First-principles data

DFT-r2SCAN run on monoclinic hafnium oxide, defect pair of an O vacancy and an Al-on-Hf substitution, energetically preferred configuration in each charge state (remark: not checked against measurements) finished: relaxation volume ΔV_rel of the 0 charge state = -2.9 Å^3
DFT-HSE06 run on β-gallium oxide, Ni-on-Ga substitution, energetically preferred configuration in each charge state (remark: not checked against measurements) finished: charge-state +1 relaxation volume, Fermi level pinned to the valence band edge = -5.4 Å^3, Ω_rel for q = +1 with E_F at the conduction-band minimum = 2.1 Å^3, change in formation energy per unit tensile biaxial strain in the (001) plane for charge state +1 with the Fermi level at the valence band maximum = 95 meV/%, strain derivative of the defect formation energy under uniaxial tension along [100], charge state +1, Fermi level at the VBM = 33 meV/%
DD-r²SCAN run on 4H-silicon carbide in P63mc, hexagonal, O-on-C substitution, energetically preferred configuration in each charge state (remark: not checked against measurements) finished: charge-state +2 relaxation volume, Fermi level pinned to the valence band edge = -1.6 Å^3, Ω_rel for q = +2 with E_F at the conduction-band minimum = -0.6 Å^3, change in formation energy per unit tensile biaxial strain in the (001) plane for charge state +2 with the Fermi level at the valence band maximum = -32 meV/%, strain derivative of the defect formation energy under uniaxial tension along [100], charge state +2, Fermi level at the VBM = -13 meV/%
DFT-HSE06 run on silicon-I, defect pair of a substitutional Ga atom and a substitutional C atom, energetically preferred configuration in each charge state finished: charge-state -1 relaxation volume, Fermi level pinned to the valence band edge = -21.6 Å^3, Ω_rel for q = -1 with E_F at the conduction-band minimum = -18.8 Å^3, change in formation energy per unit tensile biaxial strain in the (001) plane for charge state -1 with the Fermi level at the valence band maximum = 166 meV/%, rate of change of the formation energy with uniaxial-stress tensile strain along [110], q = -1, Fermi energy at the valence band edge, lowest value over orientations = 73 meV/%, upper limit over orientations of the formation energy vs. tensile strain slope, uniaxial stress along [110], charge -1, Fermi energy at the valence band edge = 82 meV/%
DFT-r2SCAN run on trimolybdenum silicide in Pm-3n, cubic, Si vacancy finished: Ω_rel (supercell size: 216 sites) = -4.2 Å^3, minimum distance between the vacant lattice site and Mo = 2.70 Å
DFT-HSE06 run on wurtzite gallium nitride in P63mc, hexagonal, Rh at an interstitial site, energetically preferred configuration in each charge state (remark: not checked against measurements) finished: relaxation volume ΔV_rel of the 0 charge state = 20.0 Å^3, biaxial strain coefficient of the formation energy, (001) plane, tensile strain positive, charge state q = 0 = -385 meV/%, strain derivative of the defect formation energy for uniaxial stress along [100] (tensile strain positive), charge state 0, minimum over defect orientations = -154 meV/%, strain sensitivity of the defect formation energy under [100] uniaxial tensile stress, signed maximum over orientations (q = 0) = -116 meV/%
DFT-HSE06 run on baddeleyite (zirconia), defect pair of a native O interstitial and a Cl-on-O substitution, energetically preferred configuration in each charge state (remark: not checked against measurements) finished: charge-state -1 relaxation volume, Fermi level pinned to the valence band edge = 7.1 Å^3, Ω_rel for q = -1 with E_F at the conduction-band minimum = 7.7 Å^3, change in formation energy per unit tensile biaxial strain in the (001) plane for charge state -1 with the Fermi level at the valence band maximum = -147 meV/%, strain derivative of the defect formation energy under uniaxial tension along [100], charge state -1, Fermi level at the VBM = -16 meV/%
HSEsol run on alpha-quartz silica in P3221, trigonal, defect pair of Cu at an interstitial site and a C-on-Si substitution, energetically preferred configuration in each charge state (remark: not checked against measurements) finished: charge-state +2 relaxation volume, Fermi level pinned to the valence band edge = -14.5 Å^3, Ω_rel for q = +2 with E_F at the conduction-band minimum = 18.8 Å^3